Relaxed structures from a DFT study of the etch step *RuI + *I → RuI2(g) (the Ru is an adatom, and takes I from the terrace) on Ru(0001) with 1.0 I per nm² on its terrace

They can include metastable forms and reference structures, such as a clean host or a free molecule. Learned potentials proposed many of the starting structures, and made any amorphous part.

A slab (2 I and 65 Ru atoms), relaxed in r2SCAN+rVV10 with the first 32 atoms held:
67
Lattice="10.788 0 0 -5.394 9.3427 0 0 0 22.5" pbc="T T F"
Ru 0 1.557 6
Ru 2.697 1.557 6
Ru 5.394 1.557 6
Ru 8.091 1.557 6
Ru -1.348 3.893 6
Ru 1.349 3.893 6
Ru 4.046 3.893 6
Ru 6.743 3.893 6
Ru -2.697 6.229 6
Ru 0 6.229 6
Ru 2.697 6.229 6
Ru 5.394 6.229 6
Ru -4.045 8.564 6
Ru -1.348 8.564 6
Ru 1.349 8.564 6
Ru 4.046 8.564 6
Ru 1.349 0.779 8.126
Ru 4.045 0.779 8.126
Ru 6.743 0.779 8.126
Ru 9.44 0.779 8.126
Ru 0 3.114 8.126
Ru 2.697 3.114 8.126
Ru 5.394 3.114 8.126
Ru 8.091 3.114 8.126
Ru -1.348 5.45 8.126
Ru 1.349 5.45 8.126
Ru 4.046 5.45 8.126
Ru 6.743 5.45 8.126
Ru -2.697 7.786 8.126
Ru 0 7.786 8.126
Ru 2.697 7.786 8.126
Ru 5.394 7.786 8.126
Ru -0.011 1.566 10.246
Ru 2.697 1.561 10.246
Ru 5.401 1.562 10.24
Ru 1.343 3.895 10.239
Ru 6.73 3.89 10.249
Ru 2.693 6.222 10.248
Ru 5.386 6.235 10.248
Ru -4.053 8.564 10.248
Ru 1.341 8.569 10.25
Ru 8.085 1.545 10.251
Ru -1.344 3.892 10.255
Ru 4.045 3.889 10.259
Ru -2.692 6.229 10.253
Ru 0.001 6.239 10.254
Ru -1.346 8.551 10.256
Ru 4.052 8.567 10.253
Ru 1.333 0.8 12.321
Ru 4.062 0.76 12.314
Ru 6.742 0.782 12.3
Ru 9.428 0.767 12.29
Ru 0.036 3.112 12.3
Ru 8.077 3.093 12.323
Ru -1.326 5.447 12.308
Ru 1.348 5.457 12.306
Ru 6.739 5.459 12.313
Ru -2.707 7.79 12.299
Ru 0.045 7.787 12.296
Ru 2.702 7.78 12.302
Ru 5.352 7.779 12.302
Ru 5.497 3.032 12.372
Ru 2.569 3.071 12.365
Ru 4.032 5.612 12.368
Ru 4.036 3.895 13.997
I -2.645 4.666 14.547
I -2.719 9.302 14.55

A slab (2 I and 65 Ru atoms), relaxed in r2SCAN+rVV10 with the first 32 atoms held:
67
Lattice="10.788 0 0 -5.394 9.3427 0 0 0 22.5" pbc="T T F"
Ru 0 1.557 6
Ru 2.697 1.557 6
Ru 5.394 1.557 6
Ru 8.091 1.557 6
Ru -1.348 3.893 6
Ru 1.349 3.893 6
Ru 4.046 3.893 6
Ru 6.743 3.893 6
Ru -2.697 6.229 6
Ru 0 6.229 6
Ru 2.697 6.229 6
Ru 5.394 6.229 6
Ru -4.045 8.564 6
Ru -1.348 8.564 6
Ru 1.349 8.564 6
Ru 4.046 8.564 6
Ru 1.349 0.779 8.126
Ru 4.045 0.779 8.126
Ru 6.743 0.779 8.126
Ru 9.44 0.779 8.126
Ru 0 3.114 8.126
Ru 2.697 3.114 8.126
Ru 5.394 3.114 8.126
Ru 8.091 3.114 8.126
Ru -1.348 5.45 8.126
Ru 1.349 5.45 8.126
Ru 4.046 5.45 8.126
Ru 6.743 5.45 8.126
Ru -2.697 7.786 8.126
Ru 0 7.786 8.126
Ru 2.697 7.786 8.126
Ru 5.394 7.786 8.126
Ru -0.001 1.55 10.246
Ru 5.391 1.549 10.238
Ru 2.696 1.555 10.236
Ru 8.095 1.56 10.247
Ru 1.354 3.89 10.246
Ru 6.752 3.899 10.235
Ru 2.708 6.231 10.243
Ru 5.392 6.232 10.249
Ru -4.042 8.569 10.25
Ru -1.359 3.885 10.261
Ru 4.034 3.892 10.272
Ru -2.695 6.243 10.255
Ru -0.003 6.238 10.26
Ru -1.351 8.556 10.259
Ru 1.347 8.568 10.251
Ru 4.043 8.565 10.257
Ru 1.359 0.78 12.302
Ru 4.035 0.764 12.301
Ru 6.729 0.767 12.29
Ru 9.435 0.763 12.293
Ru 5.502 3.023 12.326
Ru 0.013 3.093 12.326
Ru 8.045 3.1 12.339
Ru -1.338 5.477 12.303
Ru 1.352 5.473 12.319
Ru 6.751 5.484 12.324
Ru -2.71 7.815 12.298
Ru 0.006 7.827 12.3
Ru 2.717 7.796 12.302
Ru 5.377 7.804 12.303
Ru 2.57 3.018 12.375
Ru 4.043 5.616 12.363
Ru 4.043 3.922 13.987
I 0.028 4.693 14.549
I 6.879 4.13 14.72

A slab (2 I and 65 Ru atoms), relaxed in r2SCAN+rVV10 with the first 32 atoms held:
67
Lattice="10.788 0 0 -5.394 9.3427 0 0 0 22.5" pbc="T T F"
Ru 0 1.557 6
Ru 2.697 1.557 6
Ru 5.394 1.557 6
Ru 8.091 1.557 6
Ru -1.348 3.893 6
Ru 1.349 3.893 6
Ru 4.046 3.893 6
Ru 6.743 3.893 6
Ru -2.697 6.229 6
Ru 0 6.229 6
Ru 2.697 6.229 6
Ru 5.394 6.229 6
Ru -4.045 8.564 6
Ru -1.348 8.564 6
Ru 1.349 8.564 6
Ru 4.046 8.564 6
Ru 1.349 0.779 8.126
Ru 4.045 0.779 8.126
Ru 6.743 0.779 8.126
Ru 9.44 0.779 8.126
Ru 0 3.114 8.126
Ru 2.697 3.114 8.126
Ru 5.394 3.114 8.126
Ru 8.091 3.114 8.126
Ru -1.348 5.45 8.126
Ru 1.349 5.45 8.126
Ru 4.046 5.45 8.126
Ru 6.743 5.45 8.126
Ru -2.697 7.786 8.126
Ru 0 7.786 8.126
Ru 2.697 7.786 8.126
Ru 5.394 7.786 8.126
Ru 8.086 1.549 10.247
Ru 2.697 1.56 10.245
Ru 5.395 1.563 10.238
Ru -1.35 3.889 10.25
Ru 1.346 3.899 10.247
Ru 6.734 3.891 10.245
Ru 2.696 6.222 10.247
Ru 5.383 6.233 10.246
Ru -4.056 8.562 10.246
Ru -1.35 8.556 10.248
Ru -0.003 1.559 10.254
Ru 4.051 3.896 10.252
Ru -2.694 6.24 10.262
Ru 0.004 6.233 10.262
Ru 1.348 8.565 10.251
Ru 4.047 8.563 10.257
Ru 1.316 0.807 12.291
Ru 4.048 0.781 12.318
Ru 6.759 0.797 12.29
Ru 9.438 0.764 12.293
Ru 0.037 3.1 12.3
Ru 8.071 3.091 12.319
Ru -1.333 5.424 12.3
Ru 1.361 5.447 12.307
Ru 6.742 5.465 12.314
Ru -2.717 7.807 12.318
Ru 0.02 7.787 12.322
Ru 2.718 7.777 12.299
Ru 5.362 7.788 12.303
Ru 2.557 3.045 12.362
Ru 5.492 3.037 12.363
Ru 4.033 5.602 12.379
Ru 4.04 3.883 13.998
I -2.66 4.625 14.55
I -1.34 8.585 14.555

A slab (2 I and 65 Ru atoms, net moment 1.6 μB), relaxed in r2SCAN+rVV10 with the first 32 atoms held:
67
Lattice="10.788 0 0 -5.394 9.3427 0 0 0 22.5" pbc="T T F"
Ru 0 1.557 6
Ru 2.697 1.557 6
Ru 5.394 1.557 6
Ru 8.091 1.557 6
Ru -1.348 3.893 6
Ru 1.349 3.893 6
Ru 4.046 3.893 6
Ru 6.743 3.893 6
Ru -2.697 6.229 6
Ru 0 6.229 6
Ru 2.697 6.229 6
Ru 5.394 6.229 6
Ru -4.045 8.564 6
Ru -1.348 8.564 6
Ru 1.349 8.564 6
Ru 4.046 8.564 6
Ru 1.349 0.779 8.126
Ru 4.045 0.779 8.126
Ru 6.743 0.779 8.126
Ru 9.44 0.779 8.126
Ru 0 3.114 8.126
Ru 2.697 3.114 8.126
Ru 5.394 3.114 8.126
Ru 8.091 3.114 8.126
Ru -1.348 5.45 8.126
Ru 1.349 5.45 8.126
Ru 4.046 5.45 8.126
Ru 6.743 5.45 8.126
Ru -2.697 7.786 8.126
Ru 0 7.786 8.126
Ru 2.697 7.786 8.126
Ru 5.394 7.786 8.126
Ru -0.001 1.548 10.245
Ru 2.694 1.552 10.231
Ru 5.391 1.556 10.246
Ru 8.093 1.56 10.247
Ru 1.356 3.888 10.25
Ru 6.745 3.894 10.242
Ru 2.707 6.231 10.247
Ru 5.398 6.234 10.245
Ru -4.044 8.569 10.25
Ru -1.36 3.887 10.261
Ru 4.031 3.891 10.266
Ru -2.694 6.244 10.254
Ru 0.001 6.236 10.262
Ru -1.35 8.555 10.259
Ru 1.343 8.571 10.254
Ru 4.043 8.565 10.256
Ru 1.36 0.784 12.301
Ru 4.037 0.76 12.297
Ru 6.728 0.769 12.291
Ru 9.434 0.765 12.291
Ru 0 3.093 12.323
Ru 8.057 3.094 12.324
Ru -1.339 5.479 12.302
Ru 1.36 5.467 12.335
Ru 6.754 5.483 12.32
Ru 4.046 5.617 12.349
Ru -2.712 7.816 12.298
Ru 0.006 7.825 12.301
Ru 2.709 7.804 12.302
Ru 5.376 7.798 12.301
Ru 2.584 3.013 12.36
Ru 5.458 3.053 12.35
Ru 3.891 3.997 14.06
I 0.004 4.676 14.551
I 6.754 4.023 14.664

A molecule (2 I and 1 Ru atoms, net moment 4 μB), relaxed in r2SCAN+rVV10:
3
pbc="F F F"
Ru 0 0 0
I 2.539 -0.059 0.273
I -2.539 0.059 -0.272

A slab (2 I and 65 Ru atoms, net moment 0.9 μB), relaxed in r2SCAN+rVV10 with the first 32 atoms held:
67
Lattice="10.788 0 0 -5.394 9.3427 0 0 0 22.5" pbc="T T F"
Ru 0 1.557 6
Ru 2.697 1.557 6
Ru 5.394 1.557 6
Ru 8.091 1.557 6
Ru -1.348 3.893 6
Ru 1.349 3.893 6
Ru 4.046 3.893 6
Ru 6.743 3.893 6
Ru -2.697 6.229 6
Ru 0 6.229 6
Ru 2.697 6.229 6
Ru 5.394 6.229 6
Ru -4.045 8.564 6
Ru -1.348 8.564 6
Ru 1.349 8.564 6
Ru 4.046 8.564 6
Ru 1.349 0.779 8.126
Ru 4.045 0.779 8.126
Ru 6.743 0.779 8.126
Ru 9.44 0.779 8.126
Ru 0 3.114 8.126
Ru 2.697 3.114 8.126
Ru 5.394 3.114 8.126
Ru 8.091 3.114 8.126
Ru -1.348 5.45 8.126
Ru 1.349 5.45 8.126
Ru 4.046 5.45 8.126
Ru 6.743 5.45 8.126
Ru -2.697 7.786 8.126
Ru 0 7.786 8.126
Ru 2.697 7.786 8.126
Ru 5.394 7.786 8.126
Ru 2.697 1.56 10.247
Ru 1.352 3.878 10.236
Ru -0.001 6.241 10.249
Ru -1.363 8.578 10.219
Ru 1.341 8.568 10.247
Ru -0.003 1.548 10.264
Ru 5.391 1.56 10.253
Ru 8.086 1.566 10.27
Ru -1.348 3.907 10.268
Ru 4.046 3.894 10.256
Ru 6.747 3.893 10.254
Ru -2.698 6.234 10.251
Ru 2.701 6.217 10.25
Ru 5.399 6.231 10.253
Ru -4.057 8.572 10.257
Ru 4.045 8.562 10.264
Ru 1.367 0.782 12.299
Ru 4.036 0.758 12.292
Ru 9.464 0.778 12.3
Ru 0.006 3.099 12.335
Ru 2.711 3.133 12.299
Ru 5.392 3.122 12.296
Ru 8.081 3.129 12.318
Ru 1.49 5.373 12.328
Ru 4.086 5.43 12.304
Ru 6.739 5.455 12.297
Ru -2.728 7.809 12.291
Ru 5.413 7.785 12.3
Ru -0.057 7.901 12.319
Ru 6.726 0.783 12.353
Ru -1.375 5.473 12.36
Ru 2.705 7.762 12.352
Ru 0.567 6.56 14.169
I -0.823 4.259 14.693
I 2.025 8.837 14.736

A slab (2 I and 65 Ru atoms), relaxed in r2SCAN+rVV10 with the first 32 atoms held:
67
Lattice="10.788 0 0 -5.394 9.3427 0 0 0 22.5" pbc="T T F"
Ru 0 1.557 6
Ru 2.697 1.557 6
Ru 5.394 1.557 6
Ru 8.091 1.557 6
Ru -1.348 3.893 6
Ru 1.349 3.893 6
Ru 4.046 3.893 6
Ru 6.743 3.893 6
Ru -2.697 6.229 6
Ru 0 6.229 6
Ru 2.697 6.229 6
Ru 5.394 6.229 6
Ru -4.045 8.564 6
Ru -1.348 8.564 6
Ru 1.349 8.564 6
Ru 4.046 8.564 6
Ru 1.349 0.779 8.126
Ru 4.045 0.779 8.126
Ru 6.743 0.779 8.126
Ru 9.44 0.779 8.126
Ru 0 3.114 8.126
Ru 2.697 3.114 8.126
Ru 5.394 3.114 8.126
Ru 8.091 3.114 8.126
Ru -1.348 5.45 8.126
Ru 1.349 5.45 8.126
Ru 4.046 5.45 8.126
Ru 6.743 5.45 8.126
Ru -2.697 7.786 8.126
Ru 0 7.786 8.126
Ru 2.697 7.786 8.126
Ru 5.394 7.786 8.126
Ru -2.699 6.226 10.242
Ru -0.025 6.234 10.23
Ru 2.702 6.227 10.246
Ru 5.4 6.231 10.234
Ru -0.005 1.555 10.252
Ru 2.699 1.559 10.261
Ru 5.394 1.551 10.259
Ru 8.087 1.551 10.255
Ru -1.348 3.893 10.255
Ru 1.347 3.893 10.257
Ru 4.045 3.909 10.268
Ru 6.738 3.894 10.254
Ru -4.037 8.57 10.261
Ru -1.358 8.574 10.259
Ru 1.358 8.557 10.264
Ru 4.048 8.56 10.251
Ru 1.338 0.755 12.299
Ru 4.037 0.771 12.299
Ru 6.742 0.799 12.317
Ru 9.447 0.775 12.296
Ru -0.047 3.101 12.303
Ru 5.429 3.117 12.305
Ru 8.089 3.111 12.297
Ru -1.352 5.432 12.299
Ru 1.185 5.378 12.32
Ru 6.719 5.45 12.304
Ru -2.704 7.774 12.297
Ru -0.023 7.794 12.333
Ru 5.421 7.797 12.292
Ru 2.703 3.094 12.373
Ru 4.201 5.42 12.367
Ru 2.729 7.82 12.366
Ru 2.605 5.577 14.126
I 1.409 7.957 14.686
I 2.668 3.131 15.083

A slab (2 I and 65 Ru atoms, net moment 1.1 μB), relaxed in r2SCAN+rVV10 with the first 32 atoms held:
67
Lattice="10.788 0 0 -5.394 9.3427 0 0 0 22.5" pbc="T T F"
Ru 0 1.557 6
Ru 2.697 1.557 6
Ru 5.394 1.557 6
Ru 8.091 1.557 6
Ru -1.348 3.893 6
Ru 1.349 3.893 6
Ru 4.046 3.893 6
Ru 6.743 3.893 6
Ru -2.697 6.229 6
Ru 0 6.229 6
Ru 2.697 6.229 6
Ru 5.394 6.229 6
Ru -4.045 8.564 6
Ru -1.348 8.564 6
Ru 1.349 8.564 6
Ru 4.046 8.564 6
Ru 1.349 0.779 8.126
Ru 4.045 0.779 8.126
Ru 6.743 0.779 8.126
Ru 9.44 0.779 8.126
Ru 0 3.114 8.126
Ru 2.697 3.114 8.126
Ru 5.394 3.114 8.126
Ru 8.091 3.114 8.126
Ru -1.348 5.45 8.126
Ru 1.349 5.45 8.126
Ru 4.046 5.45 8.126
Ru 6.743 5.45 8.126
Ru -2.697 7.786 8.126
Ru 0 7.786 8.126
Ru 2.697 7.786 8.126
Ru 5.394 7.786 8.126
Ru 2.699 1.541 10.219
Ru 1.357 3.89 10.25
Ru 4.044 3.887 10.244
Ru -0.013 6.243 10.237
Ru -1.349 8.565 10.248
Ru 0.003 1.557 10.25
Ru 5.393 1.558 10.253
Ru 8.092 1.564 10.253
Ru -1.338 3.89 10.266
Ru 6.745 3.888 10.272
Ru -2.709 6.234 10.262
Ru 2.687 6.241 10.252
Ru 5.392 6.232 10.264
Ru -4.047 8.554 10.257
Ru 1.348 8.568 10.256
Ru 4.046 8.571 10.253
Ru 1.349 0.746 12.29
Ru 4.023 0.784 12.291
Ru 6.744 0.778 12.296
Ru 9.442 0.777 12.297
Ru 2.764 3.014 12.317
Ru 8.097 3.102 12.319
Ru -1.362 5.471 12.333
Ru 4.027 5.475 12.346
Ru 6.752 5.479 12.299
Ru 1.35 5.609 12.328
Ru -2.689 7.804 12.3
Ru 0.02 7.795 12.299
Ru 2.695 7.836 12.306
Ru 5.4 7.807 12.3
Ru 0.001 3.083 12.361
Ru 5.382 3.106 12.355
Ru 1.895 4.209 14.178
I -0.8 4.169 14.689
I 4.592 4.329 14.736
